DFT results

When Ni on Si's site in 4H-SiC (P63mc) (4H polytype, charge -1, spin 3/2, on the hexagonal site of Si, about C3v symmetry, nucleus: C with 3 Si at 1.84 to 1.85 Å and 1 Ni at 1.99 Å, 1.99 Å from the atom with the most spin) is calculated with DD-PBE0 on HSE06 geometries, the ¹³C isotropic hyperfine parameter a_iso is 16.4 MHz, the ¹³C anisotropic hyperfine parameter b (A∥ = a + 2b) is 5.46 MHz and the net unpaired spin inside the atomic Voronoi polyhedron is 0.196 electrons.